DFT results

compound, symmetry, system, method, remark, calculated energy gap [eV]
CrNi2Rh, No. 123, -, r²SCAN, doubtful, 0.00
CaRhFeAsP, No. 44, shear strain of +1.5% between the [010] and [001] directions, PBEsol+DMFT, -, 0.00